Calculated properties

stishovite (SiO2) [No. 136], Bi(Si) defect, sublattice concentration 1/8; TPSS (remark: doubtful); total spin magnetic moment of the cell: 0.499 Bohr magnetons; largest atomic spin magnetic moment: 0.137 Bohr magnetons
monoclinic H4MnO2Cl2 [No. 12], Br(Cl) defect, sublattice concentration 1/8; GGA-PBEsol (remark: not the ground state; doubtful: the cell isn't fully relaxed); total spin magnetic moment of the cell: 20 Bohr magnetons; largest atomic spin magnetic moment: 4.457 Bohr magnetons
rhombohedral copper chromium sulfide CuCrS2 [No. 160], Pb(Cr) defect, sublattice concentration 1/7; GGA-PBEsol; total spin magnetic moment of the cell: 17 Bohr magnetons; largest atomic spin magnetic moment: 2.752 Bohr magnetons
trigonal InAlSeTe [No. 156], Cd(In) defect (next to 1 Al and 3 Te), sublattice concentration 1/8; rev-vdW-DF2 (remark: doubtful: the moment doesn't fit the electron count, so bands are partly filled on this k-mesh); total spin magnetic moment of the cell: 0.556 Bohr magnetons; largest atomic spin magnetic moment: 0.094 Bohr magnetons
goethite (HFeO2), v(Fe)^{0} defect, calculated in a cell of 32 atoms; GGA-PBEsol; total spin magnetic moment of the cell: 3.903 Bohr magnetons; largest atomic spin magnetic moment: 3.550 Bohr magnetons
rhombohedral sodium lithium niobium oxide NaLiNb2O6 [No. 146], Ti(Nb) defect (site 1 of 2), dopant: Ti, 25%; PBE+U; total spin magnetic moment of the cell: 1 Bohr magnetons; largest atomic spin magnetic moment: 0.187 Bohr magnetons
orthorhombic ordered In0.5Ga0.5P [No. 31], Fe(Ga) defect, sublattice concentration 1/8; r²SCAN; total spin magnetic moment of the cell: 5 Bohr magnetons; largest atomic spin magnetic moment: 3.472 Bohr magnetons
tetragonal manganese oxide Mn3O4 [No. 141], Cd(Mn) defect (site 1 of 2), sublattice concentration 1/12; GGA-PBEsol; total spin magnetic moment of the cell: 17 Bohr magnetons; largest atomic spin magnetic moment: 4.055 Bohr magnetons
rhombohedral scandium indium gallium oxide ScIn2GaO6 [No. 146], v(Ga)^{0} defect, calculated in a cell of 40 atoms; GGA-PBE; total spin magnetic moment of the cell: 3 Bohr magnetons; largest atomic spin magnetic moment: 0.360 Bohr magnetons
rocksalt NaF [No. 225], Pb(Na) defect, sublattice concentration 1/16; GGA-PBEsol; total spin magnetic moment of the cell: 0.999 Bohr magnetons; largest atomic spin magnetic moment: 0.238 Bohr magnetons
trigonal ordered LiCl0.5Br0.5 [No. 156], v(Li)^{0} defect (next to 1 Br and 3 Cl), calculated in a cell of 36 atoms; r2SCAN0 (remark: doubtful); total spin magnetic moment of the cell: 1 Bohr magnetons
trigonal ordered CdS0.75Se0.25 [No. 156], Cu(Cd) defect (site 4 of 4), sublattice concentration 1/16; GGA-PBE (remark: doubtful); total spin magnetic moment of the cell: 0.325 Bohr magnetons; largest atomic spin magnetic moment: 0.110 Bohr magnetons
rhombohedral lithium silver tantalum oxide LiAgTa2O6 [No. 146], v(Ta)^{0} defect (site 2 of 2), calculated in a cell of 40 atoms; LDA; total spin magnetic moment of the cell: 1 Bohr magnetons; largest atomic spin magnetic moment: 0.281 Bohr magnetons
monoclinic magnesium zinc oxide Mg5ZnO6 [No. 12], Cu(Mg) defect (site 2 of 3), dopant: Cu, 20%; GGA-PBEsol; total spin magnetic moment of the cell: 1 Bohr magnetons; largest atomic spin magnetic moment: 0.570 Bohr magnetons
rhombohedral aluminum selenide Al2Se3 [No. 146], P(Se) defect (site 2 of 4), sublattice concentration 1/24; RPBE; total spin magnetic moment of the cell: 0.999 Bohr magnetons; largest atomic spin magnetic moment: 0.052 Bohr magnetons
trigonal Zn3SSe2 [No. 156], P(S) defect, sublattice concentration 1/4; LDA (remark: doubtful); total spin magnetic moment of the cell: 0.371 Bohr magnetons; largest atomic spin magnetic moment: 0.104 Bohr magnetons
rhombohedral gallium scandium oxide GaSc3O6 [No. 148], v(Sc)^{0} defect (site 2 of 2), calculated in a cell of 40 atoms; r2SCAN+rVV10; total spin magnetic moment of the cell: 3 Bohr magnetons; largest atomic spin magnetic moment: 0.684 Bohr magnetons
rhombohedral lithium lead oxide Li8PbO6 [No. 148], Li(i)^{0} defect, calculated in a cell of 30 atoms; LDA (remark: doubtful); total spin magnetic moment of the cell: 0.000 Bohr magnetons; largest atomic spin magnetic moment: 0.000 Bohr magnetons
trigonal scandium copper gallium oxide ScCu2GaO4 [No. 164], Zn(Ga) defect, sublattice concentration 1/4; r²SCAN; total spin magnetic moment of the cell: 1 Bohr magnetons; largest atomic spin magnetic moment: 0.119 Bohr magnetons
luzonite-type In0.25Ga0.75As, As(i)^{0} defect, calculated in a cell of 32 atoms; GGA-PBEsol (remark: doubtful: the moment doesn't fit the electron count, so bands are partly filled on this k-mesh); total spin magnetic moment of the cell: 0.852 Bohr magnetons; largest atomic spin magnetic moment: 0.106 Bohr magnetons
monoclinic W2Mo2Se7Te [No. 6], Mo(Se)^{0} defect (site 2 of 7), calculated in a cell of 24 atoms; rev-vdW-DF2; total spin magnetic moment of the cell: 1.996 Bohr magnetons; largest atomic spin magnetic moment: 1.441 Bohr magnetons
rhombohedral ordered Ga0.25Al0.75N [No. 166], v(Ga)^{0} defect, calculated in a cell of 32 atoms; GGA-PBE (remark: doubtful: the moment doesn't fit the electron count, so bands are partly filled on this k-mesh); total spin magnetic moment of the cell: 0.550 Bohr magnetons; largest atomic spin magnetic moment: 0.061 Bohr magnetons
tetragonal K3BaSe2Cl [No. 123], v(Cl)^{0} defect, calculated in a cell of 28 atoms; HSE (remark: doubtful); total spin magnetic moment of the cell: 1 Bohr magnetons
zinc-blende GaP [F-43m], neutral H interstitial, 32-atom cell; PBE+D3; total spin magnetic moment of the cell: 0.909 Bohr magnetons; largest atomic spin magnetic moment: 0.107 Bohr magnetons
orthorhombic NaSi2N3 [No. 36], Cd(Na) defect, dopant: Cd, 25%; vdW-DF-C09 (remark: doubtful); total spin magnetic moment of the cell: 0.245 Bohr magnetons; largest atomic spin magnetic moment: 0.107 Bohr magnetons
BaSi6N8 [Imm2], C substituting for N (site 3 of 3), 1 in 16; LAK; total spin magnetic moment of the cell: 1 Bohr magnetons; largest atomic spin magnetic moment: 0.363 Bohr magnetons
rhombohedral ordered Sc0.5Al0.5N [No. 166], v(Al)^{0} defect, calculated in a cell of 28 atoms; mBJ; total spin magnetic moment of the cell: 2.966 Bohr magnetons; largest atomic spin magnetic moment: 0.366 Bohr magnetons
monoclinic magnesium copper oxide MgCuO2 [No. 11], N(O) defect (site 4 of 4), dopant: N, 6.25%; r²SCAN (remark: doubtful: the moment doesn't fit the electron count, so bands are partly filled on this k-mesh); total spin magnetic moment of the cell: 1.315 Bohr magnetons; largest atomic spin magnetic moment: 0.435 Bohr magnetons
Hf2ZrTiS8 [P2/m], neutral S vacancy (next to 2 Hf and 1 Ti), 24-atom cell; PBE+D3(BJ) (remark: doubtful: the moment doesn't fit the electron count, so bands are partly filled on this k-mesh); total spin magnetic moment of the cell: 1.347 Bohr magnetons; largest atomic spin magnetic moment: 0.489 Bohr magnetons
trigonal HfSn2S5Se [No. 156], P(Se) defect, sublattice concentration 1/4; GGA-PBE (remark: doubtful: the moment doesn't fit the electron count, so bands are partly filled on this k-mesh); total spin magnetic moment of the cell: 0.778 Bohr magnetons; largest atomic spin magnetic moment: 0.324 Bohr magnetons
tetragonal CsY2CAs [No. 99], Ca(Y) defect, (001) biaxial strain ε∥ = +1% (ordered-cell indexing), 12.5% Ca; GGA-PBE (remark: doubtful); total spin magnetic moment of the cell: 0.109 Bohr magnetons; largest atomic spin magnetic moment: 0.012 Bohr magnetons
tetragonal Ti2Pt2GeSi [No. 115], Ta(Ti) defect (site 1 of 2), doped with 25% tantalum and biaxially strained by -0.75% in the (001) plane; GGA-PBE (remark: doubtful); total spin magnetic moment of the cell: 0.248 Bohr magnetons; largest atomic spin magnetic moment: 0.066 Bohr magnetons